Computed values

With r2SCAN with HSE06 band edges, we obtain for Cl on O's site in SnTe3O8 [Ia-3] (site 48e at 0.07 0.14 0.6) a ZPL for capture of a valence-band hole (initial charge state -1) of 3.10 eV, a relaxation energy for hole capture in charge state -1 of 0.93 eV, a ⟨ħω⟩ (h⁺ capture, initial q = -1) of 48 meV, a HR factor S, lower limit (h⁺ capture, charge state -1) of 19.5, a classical hole capture barrier from the configuration coordinate diagram (initial charge -1) of 1.26 eV and a free-to-bound emission peak (radiative hole capture, initial q = -1) of 2.17 eV.

With r2SCAN with HSE06 band edges, we obtain for Ga vacancy in CaGa2O4 [Pna21] (site 4a at 0.15 0.24 0.35) (remark: further charges may be stable) a (1-/3-) charge transition level above the VBM of 2.49 eV and a (1-/3-) charge transition level below the CBM of 2.38 eV.